Computed values

* B at the (20-21)[1-210] symmetric tilt grain boundary in hcp Ru, most stable interstitial site, one solute atom per 0.72 nm²: r²SCAN (remark: this method missed its lab check) segregation energy from an interstitial site in bulk Ru (negative if bound) -1.56 eV